According to r²SCAN, Ca2Co3O8 (C2/m) (remark: the magnetic order is undecided) has a net magnetic moment of 0.2 μB per atom.

According to r²SCAN, Ti₄PdCu (#65) has a net magnetic moment of 0.0 μB per atom.

According to r²SCAN, ScHf₅N₆ (#12) (temperature: 1200, phases: crystal) has a volume of the crystal at 1200 K, by ab initio dynamics of 11.90 Å³ per atom.

According to r2SCAN+rVV10, BaCd₂Sb₂ (#164) has an elongation of the equilibrium shape of 1.06, a flatness of the equilibrium shape of 1, a mean surface energy of the equilibrium shape of 0.45 J/m² and a formation energy of a 5 nm particle of -0.554 eV per atom.

According to r2SCAN+rVV10, Y₃SiS₂ (#71) has a volume of 22 Å³ per atom.

According to r²SCAN, ordered CuIn₀.₁₂₅Ga₀.₈₇₅O₂ (#1) has a density of 5.88 g/cm³, an energy above competing phases of 187 meV/atom and a cohesive energy of 4.39 eV/atom.

According to r²SCAN, Nb3C2 (R-3m) has a volume of 13 Å³ per atom.

According to r²SCAN, Sc₇SbS₅ (#63) has a density of 4.00 g/cm³, an energy above competing phases of 17 meV/atom, a cohesive energy of 5.32 eV/atom and a states at Fermi level of 0.64 per eV per atom.

According to r²SCAN, RbZr2Sb3O12 (R-3c) has a formation energy of -2.1 eV per atom.

According to r²SCAN, Cu₂SBr (#122) has a net magnetic moment of 0.0 μB per atom.

At the r²SCAN level, the CrGeO₂ (001) surface (#166) shows a surface energy of 0.7 J/m².

According to r²SCAN, Mn5Ge3 (P63/mcm) has a volume of 14 Å³ per atom.

At the PBE0 level, LiAg₇Au₈F₃₂ (#5) (spin polarisation off) shows a calculated band gap of 4.2 eV.

At the the study of doping limits (r2SCAN, against HSE06's band edges) level, Zn₂SnO₄ (#95) shows a p-type doping limit above the valence-band top of 1.63 eV, a n-type doping limit below the conduction-band bottom of -0.68 eV and a lower doping limit of -0.68 eV.

According to r2SCAN+rVV10, PbTbCuSe₃ (#62) has a shear modulus of 27 GPa and a Young's modulus of 70 GPa.

According to r²SCAN, TiFePd₆ (#123) has a volume of 15 Å³ per atom.

According to PBEsol, IrO₃ (#167) has a bulk modulus of 122 GPa.

At the r²SCAN level, Zr3Be2B4 (C2/m) shows a formation energy of -0.8 eV per atom.

According to r2SCAN+rVV10, CuSbSe (#12) has a shear modulus of 11 GPa and a Young's modulus of 30 GPa.

According to r²SCAN, the Ti₅VRh₆ (121) surface (#71) has a work function of 4.0 eV.

According to r2SCAN+rVV10, AgZnB4C16N16 (C2/m) has a density of 1.81 g/cm³, an energy above competing phases of 639 meV/atom and a cohesive energy of 5.74 eV/atom.

According to r²SCAN, CsAuTe (Pmma) has a density of 6.18 g/cm³, an energy above competing phases of -53 meV/atom and a cohesive energy of 2.95 eV/atom.

According to r2SCAN0, Ba₃AlO₅ (#127) has a largest atomic moment of 0.43 μB and a magnetisation of 0.08 T.

According to PBEsol, the ordered Zr₀.₂₅Ti₀.₇₅ (10-12) surface (#194) (remark: perhaps lowered by a distortion) has a surface energy of 2.0 J/m².

At the r2SCAN+rVV10 level, the K₄HgAs₂ (0001) surface (#166) shows a surface energy of 0.2 J/m².

According to r2SCAN+U, Mg₂NiIrO₆ (#146) has a largest atomic moment of 1.56 μB, a magnetisation of 0.11 T and a lead of parallel spins over the best other order of -164 meV per magnetic atom.

According to r2SCAN+rVV10, the Zn₂SiS₄ (101) surface (#121) has a surface energy of 0.5 J/m².

According to r²SCAN, ErAsTe (#62) has a density of 8.27 g/cm³ and an energy above competing phases of -3 meV/atom.

According to r²SCAN, Sc₃₀Ti₆N₃₇ (#1) (spin polarisation off) has a formation energy of -2.0 eV per atom.

According to r²SCAN, C in an interstitial position in D022 TiAl₃ has a binding energy of one added C atom of -0.45 eV, a volume that one added C atom takes up of 6.0 Å³ and a change of the cell's net moment with one C atom added of 0.00 μB.

According to r2SCAN+rVV10, La₂GaTe (#166) has a net magnetic moment of 0.0 μB per atom.

At the r2SCAN+rVV10 level, SrAs₂O₆ (#162) shows a net magnetic moment of 0.0 μB per atom.